Calculated properties

| compound | space group | case | method | remark | ab-plane electron-phonon resistivity at 300 K [micro-ohm cm] | c-axis electron-phonon resistivity at 300 K [micro-ohm cm] | dimensionless electron–phonon coupling λ_el-ph | electron mean free path at 300 K [nm] | experiment |
|---|---|---|---|---|---|---|---|---|---|
| N6 Nb1 Ta4 V1 | P-6 | - | r2SCAN | doubtful | 27.32 | 29.71 | 0.112 | 20.28 | - |
| ordered Ba0.5Sr0.5ZnSn | P-3m1 | - | PBEsol | doubtful | 74.80 | 468.9 | 0.304 | 18.41 | - |
| CaPd2Sb | R-3m | on the lattice of SrPd2Sb | PBEsol | - | 19.95 | 170.6 | 0.591 | 5.427 | - |
| Pt1 Si1 Sr1 Zn2 | I4mm | - | r2SCAN | - | 20.82 | 10.91 | 0.324 | 11.99 | - |
| Cu1 La1 Si1 | P-6m2 | - | r2SCAN | - | 51.34 | 159.5 | 0.426 | 5.836 | - |
| YCoBN | P4/nmm | - | r2SCAN | - | 15.87 | 20.09 | 0.121 | 21.69 | - |
| Mo3 Ta4 | P6/mmm | - | r2SCAN | - | 54.41 | 48.62 | 0.779 | 2.962 | - |
| Au5Cd | P-62m | - | r2SCAN | - | 5.780 | 4.968 | 0.307 | 18.27 | - |
| Al1 Co1 Ti1 | I4mm | -1.5% uniaxial strain along [001] | r2SCAN | - | 60.47 | 42.52 | 0.640 | 3.159 | - |
| TaTiGe | P-62m | on the lattice of ZrTiGe | PBEsol | doubtful | 173.2 | 259.6 | 0.525 | 1.709 | - |
| Nb1 Pt6 Sn1 | P4/mmm | - | r2SCAN | - | 73.21 | 60.07 | 0.540 | 3.313 | - |
| Au2 Ca1 Mg2 | I4/mmm | - | r2SCAN | - | 9.344 | 8.354 | 0.293 | 14.30 | - |
| W (tungsten) | - | +1% uniaxial strain along [111], other dimensions held | r2SCAN | - | 5.215 | 5.291 | 0.258 | 18.98 | unstrained W (Im-3m): resistivity 5.5 μΩ cm (bulk value), electron–phonon coupling constant 0.28 (by McMillan's formula); unstrained W (body-centered cubic, Im-3m): resistivity 5.5 μΩ cm |
| Ir1 Sc1 Ti1 | P-62m | - | PBEsol | doubtful | 222.0 | 98.57 | 0.932 | 1.220 | - |
| ordered ZrAs0.5P0.5 | R3m | - | PBEsol | doubtful | 28.53 | 74.67 | 0.086 | 18.02 | - |
| Zr2TiZn | P42/mmc | on the lattice of Zr2TiAu | PBEsol | - | 44.22 | 53.06 | 0.481 | 4.199 | - |